Computed values

YSi2TaO8 (I-4m2), neutral Si vacancy (site 2 of 2), 36-atom cell by HSE06@PBE => calculated max. energy gap near EF 4.103 eV, calculated occupied-unoccupied gap 4.103 eV
InCuTe2 (I-42d), (110) surface plane, 6.5 Å thick by HSE06 hybrid DFT => ionization potential 5.25 eV
PtNiGeSi (Pmn21) by GGA-PBEsol => G_VRH 71.59 GPa, VRH Young's modulus 188.3 GPa
AlIn2NP2 (P3m1) by GGA-PBEsol => frequency of the lowest Γ-point optical mode (negative values denote imaginary frequencies) 59.04 cm⁻¹
t-HfO2, (100) surface plane, 5.3 Å thick by GGA-PBE => CBM depth below vacuum 2.00 eV [expt.: HfO2 (phase not stated): electron affinity = 2.7 eV]
PdTe2, (10-10) film, about 11 Å thick, with Se for the outermost Te by r2SCAN meta-GGA => average DOS within approximately ±0.2 eV of the Fermi level 0.468 states/eV per atom
theta-Al2O3, (001) surface plane, 11.0 Å thick by HSE06@PBE => calculated band gap 4.52 eV [expt.: bulk Al2O3 (θ, C2/m): band gap = 7.4 eV]
Sn2Ge3Si3 (P3m1) by SevenNet-0 (machine-learned potential) => E_form 0.09 eV/atom
Ga2Y (P6/mmm), neutral Y-site vacancy, 24-atom supercell, Ga-rich conditions by PET-MAD-S 1.6 (machine-learned potential) => formation enthalpy 1.16 eV
HgZnTe2 (R3m) by Stillinger-Weber (force field) => volume per atom 30.9 Å³ per atom
AgTe3 (Im-3m) by GGA-PBE => E_form -0.02 eV/atom
BiSbSe3, Mn substituting for Bi in a sheet, 25% Mn by HSEsol (remark: doubtful) => work function φ 6.01 eV